Simulation summary

At the r2SCAN meta-GGA level, Ni-site Cu at the [1-10] symmetric tilt Σ3 (112) grain boundary in CsCl-type NiAl (one solute atom per 0.80 nm²) (remark: not checked against measurements) shows a Rice-Wang change in cleavage work per impurity atom (negative when embrittling), impurity at its minimum-energy site on either cleaved surface of -0.31 eV, a change in work of separation per unit area (solute at its most stable site on either fracture surface) of -0.06 J/m2 and a fracture-surface segregation energy, lowest over the sites of both surfaces, relative to substitutional solute in bulk NiAl (negative = attractive) of -0.46 eV. According to RPBE, Zn segregated at the Σ3 (112)[1-10] symmetric tilt grain boundary in fcc Cu (one solute atom per 0.63 nm²) (remark: only its sign in r2SCAN was checked against measurements) has a change in ideal work of separation per segregant atom, Rice-Wang thermodynamic model, segregant remaining at its as-fractured site (negative if embrittling) of -0.15 eV. According to DFT (PBEsol), the In-doped (10-11)[1-210] symmetric tilt GB in hcp Ru (one solute atom per 0.66 nm²) (remark: only its sign in r2SCAN was checked against measurements) has a change in ideal work of separation per segregant atom, Rice-Wang thermodynamic model, segregant remaining at its as-fractured site (negative if embrittling) of -1.99 eV. At the DFT (PBEsol) level, interstitial C at the coincidence interface of C54 TiSi2(001) with Si-terminated 3C-SiC(111) (one solute atom per 0.59 nm², matched at 3:7 surface cells, rotated by 10.7°, SiC strained by 1.6% and 1%, with a the shortest axis and c the longest) (remark: the same calculation in r2SCAN missed its lab check; an idealized interface, with no sites tried inside the SiC) shows a Rice-Wang embrittlement energy per solute atom, signed negative for embrittlers and positive for cohesion enhancers, solute ending up on the TiSi2 fracture surface of -0.50 eV. At the RPBE level, Mo at the coincidence interface of Ru(0001) with O-terminated α-quartz SiO2(0001) (one solute atom per 0.82 nm², matched at 13:4 surface cells, rotated by 13.9°, SiO2 strained by -0.9% and -0.9%) (remark: the same calculation in r2SCAN missed its lab check; an idealized interface, with no sites tried inside the SiO2; the fracture surfaces are metastable; the bare oxygen-rich face may have a lower form) shows a solute-induced change in the work of separation per solute atom in the Rice-Wang model, solute on the Ru side after fracture (negative = embrittling) of 0.70 eV. At the RPBE level, N at the Σ13 (431)[-111] STGB in bcc Mo (one solute atom per 1.01 nm²) (remark: only its sign in r2SCAN was checked against measurements) shows a change in ideal work of separation per segregant atom, Rice-Wang thermodynamic model, segregant remaining at its as-fractured site (negative if embrittling) of -0.69 eV. At the DFT (PBEsol) level, Cl-for-Si substitution at the (114)[1-10] symmetric tilt grain boundary in MoSi2 with the C11b structure (one solute atom per 0.81 nm²) (remark: not checked against measurements; the fracture surfaces are metastable) shows a Rice-Wang change in cleavage work per impurity atom (negative when embrittling), impurity at its minimum-energy site on either cleaved surface of -3.78 eV. At the rev-vdW-DF2 level, interstitial H at the coincidence interface of C54 TiSi2(001) with two sheets of graphene (one solute atom per 0.59 nm², matched at 1:4 surface cells, rotated by 0.1°, graphene strained by -2.8% and -3.4%, with a the shortest axis and c the longest) (remark: the same calculation in r2SCAN missed its lab check; an idealized interface, with no sites tried inside the graphene) shows a Rice-Wang embrittlement energy per solute atom, signed negative for embrittlers and positive for cohesion enhancers, solute ending up on the TiSi2 fracture surface of -0.19 eV. According to RPBE, Mn at the coincidence interface of Mo(001) with TiN(001) (one solute atom per 0.79 nm², matched at 8:9 surface cells, rotated by 45°, TiN strained by -0.7% and -0.7%) (remark: the same calculation in r2SCAN missed its lab check; an idealized interface, with no sites tried inside the TiN) has a solute-induced change in the work of separation per solute atom in the Rice-Wang model, solute on the Mo side after fracture (negative = embrittling) of 0.36 eV. According to r2SCAN meta-GGA, Mn substituting for Al at the (211) twin boundary in θ-CuAl2 (one solute atom per 0.74 nm²) (remark: not checked against measurements) has a change in ideal work of separation per segregant atom, Rice-Wang thermodynamic model, segregant remaining at its as-fractured site (negative if embrittling) of 0.53 eV, a change in the Griffith work of interfacial separation due to the solute (solute left at the site where cleavage finds it) of 0.12 J/m2 and an E_seg^FS (substitutional in bulk CuAl2 → as-cleaved surface site, negative = bound) of 0.11 eV. According to DFT (PBEsol), Ni segregant at the Ti-terminated Cu(111)/TiN(111) coincidence interface (one solute atom per 0.66 nm², matched at 4:3 surface cells, rotated by 30°, TiN strained by -2.4% and -2.4%) (remark: the same calculation in r2SCAN missed its lab check; an idealized interface, with no sites tried inside the TiN; the conductor would break within itself first) has a solute-induced change in the work of separation per solute atom in the Rice-Wang model, solute on the Cu side after fracture (negative = embrittling) of 0.25 eV. At the RPBE level, interstitial F at the coincidence interface of tetragonal WSi2(110) with Ta-terminated WC-type TaN(0001) (one solute atom per 0.71 nm², matched at 4:9 surface cells, rotated by 0.2°, TaN strained by 3.1% and 2.3%) (remark: the same calculation in r2SCAN missed its lab check; an idealized interface, with no sites tried inside the TaN; the conductor would break within itself first) shows a Rice-Wang embrittlement energy per solute atom, signed negative for embrittlers and positive for cohesion enhancers, solute ending up on the WSi2 fracture surface of -2.86 eV.